Computed values

r2SCAN predicts that SrVO3 (R-3m) has a mean Sr–neighbor distance (12 nearest neighbors) of 2.707 Å.